Computed values

Calculations on an N vacancy near the interface of Si3N4 on polar GaN surfaces (interface 1 between GaN (Ga face, (0001)) and amorphous Si3N4, 1.5 Å into the Si3N4, mixed site with 1 Ga and 2 Si neighbours) with HSE06 hybrid DFT (remark: one site in one model; a metastable level; the defect moves or rebonds away from this site; this method missed its lab check; includes rebonding) yield an optical (vertical) defect level for charge 0 → -1, referenced to the valence band edge of GaN of 3.73 eV, a reorganisation energy released in charge state -1 after vertical charge transition from 0 of 1.69 eV, an optical (vertical) defect level for charge -1 → 0, referenced to the valence band edge of GaN of 0.49 eV, a reorganisation energy released in charge state 0 after vertical charge transition from -1 of 1.54 eV and a mass-weighted atomic displacement on charge capture or emission, ΔQ (0/-1) of 4.7 amu^½ Å.
Calculations on the gas-phase dissociative electron attachment e⁻ + HfCp2(OH) → HfCp(OH)⁻ + Cp with PBE0-D3(BJ)//ωB97X-D3(BJ) (remark: not checked against measurements) yield a 0 K thermochemical threshold energy of 4.10 eV.
With r2SCAN meta-GGA, we obtain for an O atom (bonded to 2 Ga and 1 Zn; 3.46 Å from the defect) at an O vacancy (charge 0; the missing O was bonded to 1 Ga and 2 Zn; nearest metals Zn at 1.6 Å, Ga at 1.7 Å, Zn at 1.8 Å, Zn at 2.7 Å and Zn at 3.3 Å) in amorphous InGaZnO4 (remark: not checked against measurements; a learned potential made the glass; with the core hole its sign may differ) an initial-state ΔBE(O 1s) vs. the O mean in the defect-free film of 0.18 eV and an initial-state O 1s core-level binding energy shift relative to the same atom in the defect-free structure of 0.07 eV.
With ωB97M-V//ωB97X-D3(BJ), we obtain for gaseous BBr3(NCMe) (name: (acetonitrile)tribromoboron) an energy change on structural relaxation of the cation after vertical ionization of -0.45 eV and an energy of the relaxed anion relative to the anion at the neutral geometry of -1.40 eV.
With DFT (PBEsol), we obtain for ZrO2:Y (monoclinic P21/c, 12.5 cat.% Y, compensating V_O at 3.12% of O sites, dopants sequentially filling adjacent cation planes ⊥ polar-phase c axis) (unstrained Zr28Y4O62 supercell) (remark: not checked against measurements; the polar phase is strongly distorted) a ΔE relative to the polar Pca2_1 phase of -21.1 meV per formula unit.
With CCSD(T)//PBE0-D3(BJ), we obtain for the gas-phase reaction RhCp(cod) + NH3 → Rh(NH2)(cod) + CpH (cod: 1,5-cyclooctadiene) (remark: not checked against measurements) an enthalpy of reaction at 298 K of 219.8 kJ/mol.
Calculations on the Ge + Sn system (two neutral atoms in free space) (lowest-energy electronic solution found, vs. two non-interacting atoms) with scalar-relativistic Hartree-Fock (remark: not checked against measurements) yield an interatomic potential at 0.7 Å of 770.5 eV, an interatomic potential at 0.8 Å of 476.3 eV, an interatomic potential at 0.9 Å of 291.6 eV, an interatomic potential at 1 Å of 178.8 eV, an interatomic potential at 1.1 Å of 111.6 eV and an interatomic potential at 1.2 Å of 71.23 eV.
Calculations on Co on the Al site at the coincidence interface between RuAl(110) and Ti-terminated TiN(111) (solute replacing Al, d = 1.5 Å from the interface plane, solute density 1/1.64 nm⁻², coincidence cell 13:21, twist 11.3°, ε(TiN) = 1.7%, -1.2%) with r2SCAN meta-GGA (remark: not checked against measurements; an idealized interface, with no sites tried inside the TiN) yield a segregation energy relative to a substitutional site in bulk RuAl (negative = favorable segregation) of -0.20 eV.
With r²SCAN+rVV10//rev-vdW-DF2, we obtain for the (10-12) surface of Ni2Al3 (P-3m1) (outer planes as cut: Al/AlNi/AlNi/Al at depths of 0.0/0.7/1.3/2.0 Å, axes: 4.0 × 4.0 × 4.9 Å) (remark: not checked against measurements) a surface energy γ (at mid-range chemical potentials) of 2.21 J/m².
With HSE06 on r²SCAN+rVV10 geometries, we obtain for Pca2₁ ZrO2 with 3.12% Ba on cation sites, compensated by vacancies on 1.56% of O sites ((001) film, -2% biaxial strain, Zr31BaO63 SQS cell, homogeneous polarization switching via the tetragonal phase) (remark: not checked against measurements; the reversed state isn't stable) a barrier toward the tetragonal phase of 38.3 meV per formula unit.
With r²SCAN+rVV10, we obtain for Sr and Zr co-doped wurtzite GaN (25% and 25% of cation sites, respectively) (σ = 0, single SQS configuration, Ga24Sr12Zr12N48) a V/N_cation of 28.54 Å^3, a c/a ratio of 1.532 and a mean u parameter of 0.3946.
With r²SCAN+rVV10, we obtain for TiCl4 on clean Ru(10-10) (intact molecule, surface coverage 1.09 nm^-2) (remark: this method missed its lab check) an adsorption energy (negative if bound) of -4.72 eV.